DFT results

formula & symmetry & case & functional & result \\
\hline
In7P4Sb3 & P1 & neutral P vacancy (site 3 of 4), 28-atom cell & r2SCAN+SOC & theoretical electronic gap between occupied and empty levels 0.000 eV \\
vacancy-ordered double perovskite Rb2TeI6 & P4/mnc & neutral missing I atom (3-fold site), 36-atom host supercell & PBEsol & theoretical electronic gap between occupied and empty levels 0.237 eV \\
Bi2OS2 & Cmme & Sb substituting for S (4-fold site), 1 in 12 & rVV10 & theoretical electronic gap between occupied and empty levels 0.000 eV \\
VMgO3 & Cmcm & - & HSE06 & theoretical electronic gap between occupied and empty levels 4.092 eV; max. atomic spin moment ms 0.793 μB \\
Ga3Fr2 & Fmmm & Sn substitutional on Ga (5-fold site), 1 of 18 replaced & HSE06 & theoretical electronic gap between occupied and empty levels 0.000 eV \\
Ga5InPSb5 & P3m1 & Zn substitutional on Ga (site 1 of 5), 1 of 20 replaced & HSE06 & theoretical electronic gap between occupied and empty levels 0.000 eV \\
AlIn3Sb4 & C2 & neutral missing Al atom, 48-atom host supercell & PBEsol & theoretical electronic gap between occupied and empty levels 0.000 eV \\
Ga4B2As3Sb3 & P3m1 & - & HSE06 & theoretical electronic gap between occupied and empty levels 0.035 eV \\
ZnCdO2 & P-4m2 & - & vdW-DF-C09 & theoretical electronic gap between occupied and empty levels 0.050 eV \\
Ga2MgCa & Fm-3m & Zn substitutional on Mg, 1 of 8 replaced & PBEsol & theoretical electronic gap between occupied and empty levels 0.000 eV \\
NiSc7Br12 & R-3 & - & HSE06 & theoretical electronic gap between occupied and empty levels 0.998 eV; max. atomic spin moment ms 0.657 μB \\
CuIn3As2Te2 & P-4m2 & - & MS-B86bl & theoretical electronic gap between occupied and empty levels 0.000 eV \\